Calculations on CsKPtC$_2$ (space group P2/m) (1/1 superlattice) with PET-OMAD-S (machine-learned potential) yield an atomic volume of 26.0 A^3/atom.